Computed values

r²SCAN+U gives CsFeBP$_{3}$O$_{11}$ [Pnma, No. 62] a mean net atomic charge of Cs from Bader analysis of 0.93 e, a mean net atomic charge of Fe from Bader analysis of 2.12 e, a mean net atomic charge of B from Bader analysis of 2.47 e, a mean net atomic charge of P from Bader analysis of 3.91 e and a mean net atomic charge of O from Bader analysis of -1.57 e.
r²SCAN predicts that the Sr-Y compound SrY [P4/nmm, No. 129] has a mean net atomic charge of Sr from Bader analysis of 0.73 e.